Task: estimate the r²SCAN+D3(BJ)-ATM result for the (001) facet of potassium tantalate (KTaO3) (space group C2/c) (10.5 Å slab) (remark: doubtful: it includes the strain energy of another functional's geometry).
Answer: surface energy 0.76 J/m²

Task: estimate the MS0 result for an AlFe2Ti3(101) slab (space group P4/mmm) (5.6 Å slab) (remark: doubtful: it includes the strain energy of another functional's geometry).
Answer: surface energy 2.58 J/m²

Task: estimate the optB86b-vdW result for an InPt2Pu2(100) slab (space group P4/mbm) (11.3 Å slab) (remark: not the ground state; doubtful: it includes the strain energy of another functional's geometry).
Answer: surface energy 1.60 J/m²

Q: What does DFT-r2SCAN give for the (001) surface of Nb8Pd (space group Fmmm) (20.6 Å film)?
A: The surface energy is 2.56 J/m².

Task: estimate the r²SCAN+rVV10 result for a CrNb4N5(001) slab (space group I4/m) (6.5 Å slab).
Answer: surface energy 1.87 J/m²

Q: What does DFT-HSE06 give for the (110) surface of WMo2Co2 (space group I4mm) (8.8 Å film) (remark: doubtful: it includes the strain energy of another functional's geometry)?
A: The surface energy is 3.12 J/m².

Task: estimate the r²SCAN+SOC result for a GaTi3(111) slab (space group Pm-3m) (13.7 Å slab).
Answer: surface energy 2.01 J/m²

Task: estimate the MACE-MPA-0 (machine-learned potential) result for a Ga2Mn2Sc2C(100) slab (space group C2/m) (4.3 Å slab).
Answer: surface energy 1.71 J/m²

Task: estimate the DFT-HSE06 result for a Co4CaAs2(001) slab (space group P42/mnm) (9.0 Å slab) (remark: doubtful: it includes the strain energy of another functional's geometry).
Answer: surface energy 0.98 J/m²

Q: What does DFT-r2SCAN give for an AgNi2Co3(11-20) slab (space group P-6m2) (5.1 Å slab)?
A: The surface energy is 1.90 J/m².

Task: estimate the HSEsol result for the (10-10) surface of Zr3In (space group P63/mmc) (10.8 Å film) (remark: doubtful: it includes the strain energy of another functional's geometry).
Answer: surface energy 1.95 J/m²

Task: estimate the r²SCAN+rVV10 result for a ZrAl2PbO6(10-10) slab (space group P-3m1) (9.0 Å slab).
Answer: surface energy 0.36 J/m²

Q: What does N12-SX give for the (100) surface of BiGaO3 (space group Pnma) (8.4 Å film) (remark: doubtful: it includes the strain energy of another functional's geometry)?
A: The surface energy is 0.64 J/m².

Q: What does PET-OMAD-S (machine-learned potential) give for a Pd2RuSc3(110) slab (space group P4/mmm) (9.1 Å slab)?
A: The surface energy is 1.55 J/m².

Q: What does DFT-r2SCAN give for a PdIrLa2(010) slab (space group Amm2) (7.9 Å slab)?
A: The surface energy is 1.10 J/m².

Q: What does optB86b-vdW give for a MnV2Ti2(110) slab (space group I4/mmm) (8.5 Å slab) (remark: doubtful: it includes the strain energy of another functional's geometry)?
A: The surface energy is 2.56 J/m².

Task: estimate the DFT-PBEsol result for a CuCo4(10-11) slab (space group R-3m) (4.2 Å slab).
Answer: surface energy 2.76 J/m²

Q: What does SOGGA give for the (100) surface of BaNi3Ga2 (space group P-1) (8.2 Å film) (remark: doubtful: it includes the strain energy of another functional's geometry)?
A: The surface energy is 1.28 J/m².

Q: What does DFT-r2SCAN give for the (010) surface of In5P4Sb (space group Cm) (6.4 Å film)?
A: The surface energy is 0.66 J/m².

Q: What does DFT-r2SCAN give for a Ni2UAs2(100) slab (space group P4/nmm) (6.2 Å slab) (remark: doubtful: it includes the strain energy of another functional's geometry)?
A: The surface energy is 1.01 J/m².

Task: estimate the DFT-HSE06 result for the (001) surface of InSnSe3 (space group P-1) (7.2 Å film) (remark: doubtful: it includes the strain energy of another functional's geometry).
Answer: surface energy 0.12 J/m²

Task: estimate the DFT-HSE06 result for a WP4(001) slab (space group C2/c) (5.4 Å slab) (remark: doubtful: it includes the strain energy of another functional's geometry).
Answer: surface energy 1.20 J/m²

Q: What does DFT (LDA) give for the (100) surface of Sr2Ag2In (space group P4/mbm) (8.1 Å film) (remark: doubtful: it includes the strain energy of another functional's geometry)?
A: The surface energy is 0.92 J/m².

Q: What does PET-OMat-S (machine-learned potential) give for the (001) surface of VCoSi (space group Pnma) (6.8 Å film)?
A: The surface energy is 2.80 J/m².